Simulation summary

crystal & system & theory & remark & internuclear separation at closest approach for E = 1 eV [angstrom] & internuclear separation at closest approach for E = 3 eV [angstrom] & internuclear separation at closest approach for E = 10 eV [angstrom] & internuclear separation at closest approach for E = 30 eV [angstrom] & internuclear separation at closest approach for E = 100 eV [angstrom] \\
\hline
an isolated pair of neutral Os and Ir atoms & lowest electronic state found, head-on collision, by centre-of-mass energy & scalar-relativistic ωB97M-V & not checked against measurements; lacks spin-orbit coupling, which matters here & 1.801 & 1.733 & 1.604 & 1.436 & 1.217 \\